Relaxed structures from a DFT study of Li on Zn's site next to interstitial Li in ZnO (P63mc)

They can include metastable forms and reference structures, such as a clean host or a free molecule. Learned potentials proposed many of the starting structures, and made any amorphous part.

A periodic cell (Li2O70Zn69), relaxed in HSE06:
141
Lattice="0 11.2562 -5.221 8.1234 -8.4421 -5.221 -8.1234 -8.4421 -5.221" pbc="T T T"
O 0.005 -9.4 -13.684
O 0.045 -3.704 -13.736
Zn -1.625 -4.523 -13.163
Zn 0.043 -7.544 -13.063
Zn 1.617 -4.688 -13.05
Zn 3.246 -1.867 -13.051
Zn -3.262 -1.847 -13.052
Zn 0.012 -1.847 -13.052
Li -1.626 -6.361 -11.555
O -1.625 -4.579 -11.201
O 0.002 -13.114 -11.092
O -1.625 -10.318 -11.072
O 1.648 -10.327 -11.088
O -3.146 -7.507 -11.063
O -0.104 -7.507 -11.063
O 1.605 -4.705 -11.072
O -3.259 -1.862 -11.074
O 0.009 -1.862 -11.074
O 3.246 -1.88 -11.065
O -4.874 0.941 -11.075
O -1.625 0.939 -11.074
O 1.623 0.94 -11.075
O 3.21 -7.497 -11.049
O 4.885 0.944 -11.038
Zn 0.016 -14.992 -10.493
Zn 1.633 -12.2 -10.452
Zn 0.038 -9.407 -10.488
Zn -3.216 -3.765 -10.462
Zn -0.034 -3.765 -10.462
Zn 3.23 -3.768 -10.46
Zn -1.625 -0.945 -10.452
Zn 4.873 -0.949 -10.454
Zn -1.625 -12.195 -10.448
Zn 1.534 -6.583 -10.442
Zn -4.874 -0.935 -10.443
Zn 1.624 -0.935 -10.443
Zn -6.493 1.88 -10.448
Zn -3.249 1.854 -10.414
Zn -0.001 1.854 -10.414
Zn 3.243 1.88 -10.448
Zn 6.498 1.885 -10.384
Li -1.624 -7.481 -9.837
O -1.625 -12.185 -8.463
O 1.632 -12.173 -8.469
O -3.241 -9.356 -8.487
O -0.009 -9.356 -8.487
O 3.254 -9.382 -8.454
O -4.868 -6.573 -8.454
O 1.617 -6.573 -8.454
O 4.877 -6.569 -8.455
O -6.487 -3.763 -8.471
O -3.239 -3.758 -8.469
O -0.012 -3.758 -8.469
O 3.237 -3.763 -8.471
O 6.498 -3.754 -8.473
O 4.868 -0.958 -8.463
O -4.868 -0.934 -8.456
O -1.625 -0.938 -8.463
O 1.618 -0.934 -8.456
O -6.496 1.875 -8.458
O 3.246 1.875 -8.458
O -1.625 4.691 -8.45
O 4.828 4.738 -8.515
O -3.25 1.865 -8.432
O 0 1.865 -8.432
O 6.498 1.915 -8.359
O -4.88 4.696 -8.438
O 1.629 4.696 -8.438
O -1.625 -6.626 -8.263
Zn -1.625 -4.734 -7.852
Zn 4.87 -4.686 -7.857
Zn -6.48 -1.894 -7.855
Zn 3.23 -1.894 -7.855
Zn -4.866 -10.302 -7.841
Zn -1.625 -10.306 -7.839
Zn 1.615 -10.302 -7.841
Zn 4.876 -10.315 -7.813
Zn 3.245 -7.502 -7.849
Zn -4.859 -4.694 -7.842
Zn 1.608 -4.694 -7.842
Zn -3.242 -1.888 -7.841
Zn -0.008 -1.888 -7.841
Zn 6.498 -1.888 -7.837
Zn -4.875 0.935 -7.811
Zn -1.625 0.926 -7.813
Zn 1.625 0.935 -7.811
Zn 4.83 0.898 -7.843
Zn -3.25 3.752 -7.836
Zn -0.001 3.752 -7.836
Zn 3.257 3.754 -7.829
Zn -1.625 6.566 -7.841
Zn 1.627 6.576 -7.83
Zn -3.285 -7.502 -7.74
Zn 0.034 -7.502 -7.74
O -6.492 -7.507 -5.861
O 3.241 -7.507 -5.861
O -4.868 -4.694 -5.851
O 1.618 -4.694 -5.85
O 4.872 -4.672 -5.871
O -3.248 -1.873 -5.851
O -0.003 -1.873 -5.851
O 3.226 -1.885 -5.867
O 3.268 3.737 -5.851
O -1.625 6.563 -5.851
O -3.269 -7.52 -5.771
O 0.019 -7.52 -5.771
O 6.498 -7.508 -5.832
O -1.625 -4.683 -5.835
O -1.625 0.937 -5.829
O 1.663 0.945 -5.828
O -3.256 3.747 -5.847
O 0.005 3.747 -5.847
O 1.628 6.562 -5.844
O -0.012 9.386 -5.817
Zn 4.857 -6.55 -5.272
Zn 4.835 -0.964 -5.267
Zn -4.888 -6.559 -5.198
Zn -1.625 -6.562 -5.228
Zn 1.638 -6.559 -5.198
Zn 3.24 -3.758 -5.231
Zn -3.246 -3.749 -5.22
Zn -0.005 -3.749 -5.22
Zn -4.863 -0.934 -5.22
Zn -1.625 -0.942 -5.215
Zn 1.613 -0.934 -5.22
Zn -3.267 1.871 -5.224
Zn 0.017 1.871 -5.224
Zn 3.34 1.859 -5.222
Zn -1.625 4.682 -5.239
Zn 1.643 4.674 -5.239
Zn 0 7.494 -5.233
O -3.252 -3.744 -3.228
O 0.001 -3.744 -3.228
O 3.241 -3.731 -3.248
O -1.625 -0.941 -3.227
O 1.619 -0.94 -3.233
O -0.003 1.873 -3.234
Zn -0.003 -1.873 -2.592
Zn -1.625 0.933 -2.609
Zn 1.628 0.941 -2.628
Zn 0.003 3.756 -2.636

A periodic cell (Li2O70Zn69), relaxed in DD-r2SCAN (23.1% exact exchange):
141
Lattice="0 11.1744 -5.1763 8.0644 -8.3808 -5.1763 -8.0644 -8.3808 -5.1763" pbc="T T T"
O 0.004 -9.329 -13.566
O 0.045 -3.675 -13.62
Zn -1.613 -4.494 -13.053
Zn 0.04 -7.485 -12.952
Zn 1.604 -4.652 -12.94
Zn -3.238 -1.834 -12.942
Zn 0.011 -1.834 -12.942
Zn 3.221 -1.849 -12.941
Li -1.614 -6.313 -11.428
O -1.614 -4.537 -11.105
O 0.001 -13.016 -10.998
O 1.641 -10.254 -10.996
O -1.613 -10.24 -10.975
O -3.125 -7.456 -10.967
O -0.102 -7.456 -10.967
O 3.185 -7.439 -10.952
O 1.593 -4.669 -10.977
O 3.222 -1.863 -10.97
O -3.236 -1.846 -10.978
O 0.01 -1.846 -10.978
O -4.837 0.937 -10.982
O -1.613 0.934 -10.98
O 1.611 0.937 -10.982
O 4.85 0.939 -10.943
Zn 0.016 -14.881 -10.407
Zn -1.613 -12.105 -10.36
Zn 1.622 -12.112 -10.365
Zn 0.044 -9.343 -10.405
Zn 1.52 -6.534 -10.354
Zn -3.196 -3.734 -10.371
Zn -0.032 -3.734 -10.371
Zn 3.206 -3.738 -10.374
Zn -4.839 -0.924 -10.355
Zn -1.613 -0.937 -10.365
Zn 1.612 -0.925 -10.355
Zn 4.838 -0.94 -10.366
Zn -6.446 1.868 -10.36
Zn 3.219 1.868 -10.361
Zn -3.224 1.841 -10.325
Zn -0.002 1.841 -10.325
Zn 6.451 1.873 -10.295
Li -1.612 -7.473 -9.744
O -1.613 -12.095 -8.39
O 1.619 -12.082 -8.396
O -3.215 -9.282 -8.418
O -0.012 -9.282 -8.418
O 3.23 -9.313 -8.381
O -4.834 -6.522 -8.381
O 1.607 -6.522 -8.381
O 4.842 -6.519 -8.382
O -6.44 -3.734 -8.4
O -3.216 -3.727 -8.395
O -0.011 -3.727 -8.395
O 3.213 -3.734 -8.4
O 6.451 -3.723 -8.401
O -4.832 -0.923 -8.384
O -1.613 -0.928 -8.391
O 1.605 -0.923 -8.384
O 4.833 -0.948 -8.39
O -6.45 1.864 -8.386
O -3.227 1.854 -8.358
O 0 1.854 -8.358
O 3.223 1.864 -8.386
O -4.845 4.665 -8.364
O -1.613 4.66 -8.379
O 1.618 4.665 -8.364
O 4.793 4.705 -8.444
O 6.451 1.903 -8.287
O -1.613 -6.577 -8.198
Zn -4.828 -10.223 -7.777
Zn -1.613 -10.23 -7.775
Zn 1.601 -10.223 -7.777
Zn 3.222 -7.445 -7.784
Zn -4.824 -4.657 -7.777
Zn -1.613 -4.698 -7.791
Zn 1.597 -4.657 -7.777
Zn 4.835 -4.649 -7.793
Zn -6.432 -1.878 -7.793
Zn -3.219 -1.87 -7.775
Zn -0.008 -1.87 -7.775
Zn 3.205 -1.879 -7.793
Zn 6.451 -1.872 -7.771
Zn 4.798 0.895 -7.776
Zn -3.226 3.728 -7.772
Zn -0.001 3.728 -7.772
Zn 3.234 3.729 -7.764
Zn -1.613 6.522 -7.777
Zn 1.616 6.531 -7.765
Zn 4.84 -10.238 -7.746
Zn -3.263 -7.443 -7.674
Zn 0.037 -7.443 -7.674
Zn -4.841 0.932 -7.744
Zn -1.613 0.922 -7.747
Zn 1.615 0.932 -7.744
O -6.444 -7.45 -5.811
O 3.217 -7.451 -5.811
O 6.451 -7.452 -5.781
O -4.832 -4.659 -5.8
O 1.605 -4.659 -5.8
O -1.613 -4.647 -5.788
O 4.836 -4.635 -5.822
O -3.223 -1.857 -5.801
O -0.004 -1.857 -5.801
O 3.197 -1.873 -5.819
O -1.613 0.933 -5.777
O 1.653 0.941 -5.776
O -3.232 3.722 -5.797
O 0.005 3.722 -5.797
O 3.244 3.711 -5.8
O -1.613 6.518 -5.802
O 1.616 6.517 -5.794
O -0.012 9.32 -5.766
O -3.245 -7.464 -5.721
O 0.019 -7.464 -5.721
Zn -4.853 -6.51 -5.154
Zn -1.613 -6.511 -5.187
Zn 1.627 -6.51 -5.154
Zn 4.822 -6.5 -5.231
Zn -3.222 -3.72 -5.179
Zn -0.005 -3.72 -5.179
Zn 3.215 -3.731 -5.188
Zn 4.793 -0.962 -5.228
Zn -4.826 -0.925 -5.177
Zn -1.613 -0.933 -5.17
Zn 1.6 -0.925 -5.177
Zn 3.317 1.847 -5.177
Zn -3.244 1.86 -5.181
Zn 0.017 1.86 -5.181
Zn 1.631 4.642 -5.198
Zn -1.613 4.65 -5.197
Zn 0 7.441 -5.189
O -3.228 -3.714 -3.201
O 0.002 -3.714 -3.201
O 3.219 -3.701 -3.22
O -1.613 -0.933 -3.198
O 1.608 -0.932 -3.205
O -0.004 1.861 -3.205
Zn -0.003 -1.857 -2.57
Zn -1.613 0.927 -2.587
Zn 1.615 0.936 -2.608
Zn 0.003 3.732 -2.616

A periodic cell (Li2O70Zn69), relaxed in r2SCAN:
141
Lattice="0 11.2083 -5.2113 8.0889 -8.4062 -5.2113 -8.0889 -8.4062 -5.2113" pbc="T T T"
O 0.005 -9.359 -13.66
O 0.048 -3.685 -13.715
Zn -1.618 -4.5 -13.139
Zn 0.042 -7.51 -13.033
Zn 1.609 -4.666 -13.024
Zn 3.231 -1.853 -13.026
Zn -3.249 -1.837 -13.026
Zn 0.012 -1.837 -13.026
Li -1.619 -6.331 -11.488
O -1.619 -4.544 -11.182
O 0.001 -13.055 -11.075
O -1.618 -10.27 -11.051
O 1.654 -10.29 -11.077
O 1.597 -4.685 -11.053
O -3.247 -1.85 -11.056
O 0.011 -1.85 -11.056
O -4.852 0.942 -11.061
O -1.618 0.937 -11.06
O 1.616 0.942 -11.061
O -3.133 -7.483 -11.04
O -0.104 -7.483 -11.04
O 3.195 -7.461 -11.029
O 3.232 -1.869 -11.047
O 4.865 0.942 -11.019
Zn 0.015 -14.926 -10.475
Zn 0.055 -9.379 -10.479
Zn 1.629 -12.153 -10.431
Zn -1.618 -12.142 -10.427
Zn 1.521 -6.557 -10.422
Zn 3.215 -3.751 -10.442
Zn -3.205 -3.743 -10.438
Zn -0.032 -3.743 -10.438
Zn -4.855 -0.925 -10.424
Zn -1.618 -0.94 -10.433
Zn 1.618 -0.925 -10.423
Zn 4.853 -0.942 -10.432
Zn -3.234 1.847 -10.393
Zn -0.003 1.847 -10.393
Zn -6.466 1.874 -10.427
Zn 3.229 1.874 -10.427
Zn 6.47 1.878 -10.352
Li -1.617 -7.547 -9.794
O -1.618 -12.131 -8.45
O 1.624 -12.116 -8.456
O -3.222 -9.306 -8.483
O -0.014 -9.306 -8.483
O -6.459 -3.746 -8.461
O -3.226 -3.737 -8.456
O -0.011 -3.737 -8.455
O 3.223 -3.746 -8.462
O 6.471 -3.735 -8.461
O -1.618 -0.929 -8.453
O 4.805 4.721 -8.504
O 3.24 -9.341 -8.441
O -4.849 -6.541 -8.442
O 1.613 -6.541 -8.442
O 4.858 -6.539 -8.442
O 4.847 -0.953 -8.449
O -4.845 -0.924 -8.445
O 1.609 -0.924 -8.445
O -6.469 1.87 -8.446
O -3.236 1.861 -8.419
O 0 1.861 -8.419
O 3.232 1.871 -8.446
O -4.86 4.68 -8.423
O -1.618 4.675 -8.438
O 1.623 4.68 -8.423
O -1.618 -6.595 -8.265
O 6.471 1.91 -8.339
Zn -1.618 -10.26 -7.826
Zn 4.855 -10.268 -7.793
Zn -4.839 -10.25 -7.828
Zn 1.603 -10.25 -7.828
Zn 3.232 -7.467 -7.834
Zn -4.838 -4.671 -7.827
Zn -1.618 -4.713 -7.845
Zn 1.601 -4.671 -7.827
Zn 4.85 -4.663 -7.843
Zn -6.449 -1.885 -7.846
Zn -3.228 -1.875 -7.825
Zn -0.009 -1.875 -7.825
Zn 3.212 -1.885 -7.846
Zn 6.471 -1.878 -7.82
Zn -4.855 0.936 -7.793
Zn -1.618 0.926 -7.796
Zn 1.619 0.936 -7.793
Zn 4.81 0.896 -7.822
Zn -3.235 3.74 -7.821
Zn -0.001 3.74 -7.821
Zn 3.244 3.741 -7.812
Zn -1.618 6.543 -7.826
Zn 1.621 6.553 -7.814
Zn -3.274 -7.461 -7.722
Zn 0.037 -7.461 -7.722
O -6.463 -7.473 -5.853
O 3.227 -7.473 -5.854
O 4.851 -4.649 -5.864
O 3.198 -1.883 -5.865
O -3.254 -7.486 -5.762
O 0.018 -7.486 -5.762
O 6.471 -7.476 -5.822
O -4.844 -4.675 -5.844
O -1.618 -4.661 -5.834
O 1.608 -4.674 -5.844
O -3.231 -1.863 -5.844
O -0.005 -1.863 -5.844
O -1.618 0.937 -5.82
O 1.658 0.945 -5.818
O -3.242 3.733 -5.839
O 0.005 3.733 -5.839
O 3.255 3.721 -5.841
O -1.618 6.537 -5.844
O 1.621 6.537 -5.836
O -0.013 9.349 -5.807
Zn 4.837 -6.52 -5.264
Zn 4.798 -0.972 -5.267
Zn -4.868 -6.53 -5.185
Zn -1.618 -6.528 -5.217
Zn 1.632 -6.53 -5.185
Zn -3.23 -3.731 -5.211
Zn -0.006 -3.731 -5.211
Zn 3.223 -3.746 -5.22
Zn -4.837 -0.927 -5.208
Zn -1.618 -0.935 -5.201
Zn 1.601 -0.927 -5.208
Zn 3.331 1.849 -5.21
Zn -3.254 1.866 -5.212
Zn 0.017 1.866 -5.212
Zn -1.618 4.664 -5.229
Zn 1.637 4.655 -5.231
Zn -0.001 7.464 -5.221
O -3.238 -3.724 -3.227
O 0.002 -3.724 -3.227
O 3.229 -3.709 -3.245
O -1.618 -0.936 -3.222
O 1.613 -0.934 -3.23
O -0.005 1.867 -3.23
Zn -0.003 -1.862 -2.582
Zn -1.618 0.929 -2.6
Zn 1.62 0.939 -2.622
Zn 0.003 3.743 -2.631
